We ran optB88-vdW+U+SOC on Fe replacing Ni (Fe_Ni) in HoNi4Au intermetallic in F-43m, No. 216 (25% Fe substitution) and found that its density of states within about 0.4 eV of the Fermi level is 0.795 states/eV per atom, its net spin moment of the cell is 7.457 μB, its largest spin moment on one atom is 3.795 μB and its largest orbital moment on one atom, in size is 2.494 μB.

We ran DFT (PBEsol) on La5Ru2Zn intermetallic in Fmmm, No. 69 and found that its density of states within about 0.4 eV of the Fermi level is 0.972 states/eV per atom.

When Pb substituting for Ge in Cu2GeTe3 in Cm (1 in 5) is calculated with r²SCAN+SOC, the density of states within about 0.4 eV of the Fermi level is 0.237 states/eV per atom.

We ran r²SCAN+SOC on gamma-pentaniobium trisilicide and found that its density of states within about 0.4 eV of the Fermi level is 0.650 states/eV per atom.

When CuAuAg7 in P312 is calculated with MS-B86bl, the density of states within about 0.4 eV of the Fermi level is 0.251 states/eV per atom.

We ran N12 on BaSrCoWO6 in F-43m, No. 216 (remark: not the ground state) and found that its density of states within about 0.4 eV of the Fermi level is 0.373 states/eV per atom, its spin polarisation near the Fermi level is -81.53 % and its largest spin moment on one atom is 2.525 μB.

We ran DFT (LDA) on Ge replacing Si (Ge_Si) in vanadium disilicide (VSi2) in I4/mmm, No. 139 (1 in every 18 substituted) and found that its density of states within about 0.4 eV of the Fermi level is 0.438 states/eV per atom.

We ran DFT (LDA) on Pt replacing Au (Pt_Au) (site 3 of 4) in Pd3Au7 intermetallic in C2/m, No. 12 (7.14% Pt substitution) and found that its density of states within about 0.4 eV of the Fermi level is 0.496 states/eV per atom.

When Sr4Nb3O10 in I4/mmm is calculated with r²SCAN+SOC, the density of states within about 0.4 eV of the Fermi level is 0.252 states/eV per atom.

When Ba2GaBi5 intermetallic in I4mm, No. 107 is calculated with mBEEF, the density of states within about 0.4 eV of the Fermi level is 0.496 states/eV per atom.

We ran DFT (LDA) on Mo2As2P in Imm2, No. 44 and found that its density of states within about 0.4 eV of the Fermi level is 0.271 states/eV per atom.

When a neutral missing Ni atom (v_Ni) (site 3 of 3) in MoNi7 intermetallic in P-6m2, No. 187 (supercell of 24 atoms) is calculated with DFT (PBEsol), the density of states within about 0.4 eV of the Fermi level is 1.455 states/eV per atom.

When a neutral Ni-on-Ag antisite in Ag2Cu3NiSn2 in Pmm2 (32-atom cell) is calculated with r²SCAN+rVV10, the density of states within about 0.4 eV of the Fermi level is 0.372 states/eV per atom.

When TaRuCu in I4mm is calculated with DFT (LDA), the density of states within about 0.4 eV of the Fermi level is 0.634 states/eV per atom.

We ran DFT (PBEsol) on Si substituting for Cu (site 1 of 2) in BaCu3O4 in Cmmm (1 in 12) (remark: doubtful: the moment doesn't fit the electron count, so bands are partly filled on this k-mesh) and found that its density of states within about 0.4 eV of the Fermi level is 0.334 states/eV per atom, its spin polarisation near the Fermi level is -15.35 %, its net spin moment of the cell is 2.357 μB and its largest spin moment on one atom is 0.296 μB.

When a neutral missing Y atom (v_Y) in YHfNi intermetallic in P4/nmm, No. 129 (supercell of 24 atoms) is calculated with DFT (PBEsol), the density of states within about 0.4 eV of the Fermi level is 0.936 states/eV per atom.

When Zr replacing Y (Zr_Y) (3-fold site) in Y2PTe in R3m, No. 160 (1 in every 14 substituted) is calculated with DFT (LDA), the density of states within about 0.4 eV of the Fermi level is 0.420 states/eV per atom.

When Hf3TiVN5 in R3m is calculated with r²SCAN+D3(BJ), the density of states within about 0.4 eV of the Fermi level is 0.461 states/eV per atom.

When Sr substituting for Ca in CaMgNiGe2 in I-4m2 (1 in 5) is calculated with DFT (PBEsol), the density of states within about 0.4 eV of the Fermi level is 0.495 states/eV per atom.

When W replacing Ta (W_Ta) (site 4 of 5) in tantalum niobium carbide Ta5NbC3 in P3m1, No. 156 (1 in every 20 substituted) is calculated with r²SCAN+SOC, the density of states within about 0.4 eV of the Fermi level is 0.260 states/eV per atom.

When Zr replacing La (Zr_La) in strontium lanthanum rhodium arsenide SrLaRh5As2 in P4/mmm, No. 123 (1 in every 4 substituted) is calculated with vdW-DF-cx, the density of states within about 0.4 eV of the Fermi level is 0.502 states/eV per atom.

We ran HSE12 on a neutral Se vacancy in Sc4As3Se in Cmmm (32-atom cell) and found that its density of states within about 0.4 eV of the Fermi level is 0.225 states/eV per atom.

When neutral Ga on the Co site (Ga_Co) in Co3GaAl3 intermetallic in R-3m, No. 166 (supercell of 28 atoms) is calculated with hybrid DFT (HSE06), the density of states within about 0.4 eV of the Fermi level is 0.262 states/eV per atom, the spin polarisation near the Fermi level is 12.53 %, the net spin moment of the cell is 7.057 μB and the largest spin moment on one atom is 1.033 μB.

When neutral Y on the Al site (Y_Al) in Y3FeAl3Sn2 intermetallic in P-62m, No. 189 (supercell of 27 atoms) is calculated with hybrid DFT (HSE06), the density of states within about 0.4 eV of the Fermi level is 0.278 states/eV per atom.

When Pt substituting for Pd in La2Pd2Pb in P4/mbm (1 in 12) is calculated with DFT (r2SCAN), the density of states within about 0.4 eV of the Fermi level is 0.549 states/eV per atom.

We ran hybrid DFT (HSE06) on a neutral missing Pt atom (v_Pt) (site 2 of 4) in calcium magnesium platinum phosphide Ca2MgPt7P3 in I-4m2, No. 119 (supercell of 26 atoms) and found that its density of states within about 0.4 eV of the Fermi level is 0.257 states/eV per atom.

We ran DFT (r2SCAN) on La2ScPt4Al3 intermetallic in P-4m2, No. 115 and found that its density of states within about 0.4 eV of the Fermi level is 0.685 states/eV per atom.

We ran hybrid DFT (HSE06) on a neutral La vacancy in Mg6La2Si3 in P31m (66-atom cell) and found that its density of states within about 0.4 eV of the Fermi level is 0.227 states/eV per atom.

We ran MS-PBEl on Sn replacing Ni (Sn_Ni) in tetrataenite (NiFe) (6.25% Sn substitution) and found that its density of states within about 0.4 eV of the Fermi level is 0.590 states/eV per atom, its spin polarisation near the Fermi level is -39.79 %, its net spin moment of the cell is 52.73 μB and its largest spin moment on one atom is 2.744 μB.

When Au4In5Sn3 in Cm is calculated with r²SCAN+SOC, the density of states within about 0.4 eV of the Fermi level is 0.324 states/eV per atom.

We ran BEEF-vdW on MgHf5N6 in C2/m and found that its density of states within about 0.4 eV of the Fermi level is 0.229 states/eV per atom.

We ran optB86b-vdW on the manganese cadmium germanide Mn3CdGe2 in P6/mmm, No. 191 and found that its density of states within about 0.4 eV of the Fermi level is 0.662 states/eV per atom, its spin polarisation near the Fermi level is -29.70 % and its largest spin moment on one atom is 2.599 μB.